Computed values

Within GAM, a neutral vacancy on the W sublattice (site 3 of 3) in Ta<sub>2</sub>NbW<sub>3</sub>C<sub>6</sub> in Cm (calculated in a cell of 24 atoms) is found to have a density of states within about 0.4 eV of the Fermi energy of 0.483 states/eV per atom.
Within N12, V substituting for Ti in Ti3N in R-3c (1 in 24) is found to have a density of states within about 0.4 eV of the Fermi energy of 0.860 states/eV per atom.
Mn substituting for Nb in NbPd2 in Immm (1 in 9) was studied in r2SCAN+rVV10, where its density of states within about 0.4 eV of the Fermi energy equals 0.611 states/eV per atom, its spin polarisation of the electronic states near the Fermi level equals -0.33 %, its total spin moment per cell equals 2.949 Bohr magnetons and its maximum spin magnetic moment on a single atom equals 4.053 Bohr magnetons.
Y<sub>2</sub>LuAu<sub>5</sub> in Amm2 was studied in OFR2, where its density of states within about 0.4 eV of the Fermi energy equals 0.532 states/eV per atom.
Co at the Cu position (site 1 of 2) in Cu<sub>3</sub>BiS<sub>4</sub> in I-42m (with 16.7% cobalt) was studied in HSE06 hybrid DFT, where its density of states within about 0.4 eV of the Fermi energy equals 0.302 states/eV per atom.
Within r2SCAN meta-GGA, Zr at the Hf position in HfMn<sub>2</sub>Ga<sub>5</sub> in C2/m (1/4 substitution) is found to have a density of states within about 0.4 eV of the Fermi energy of 0.342 states/eV per atom, a spin polarisation of the electronic states near the Fermi level of -15.37 %, a total spin moment per cell of 23.98 Bohr magnetons and a maximum spin magnetic moment on a single atom of 3.283 Bohr magnetons.
Within r2SCAN meta-GGA, Ag at the Rh position in Rh<sub>2</sub>Pd<sub>13</sub> in P-1 (1/4 substitution) (remark: doubtful: the run may have ended in a false, metastable or unconverged electronic or spin state) is found to have a density of states within about 0.4 eV of the Fermi energy of 1.577 states/eV per atom.
Within HSE06 hybrid DFT, Al at the Co position (site 2 of 4) in Co<sub>3</sub>Cu in P-6m2 (with 16.7% aluminum) (remark: doubtful: the cells may be in different spin or electronic states, so their differences needn't come from the stated change) is found to have a density of states within about 0.4 eV of the Fermi energy of 0.300 states/eV per atom, a spin polarisation of the electronic states near the Fermi level of -20.53 %, a total spin moment per cell of 9.441 Bohr magnetons and a maximum spin magnetic moment on a single atom of 2.182 Bohr magnetons.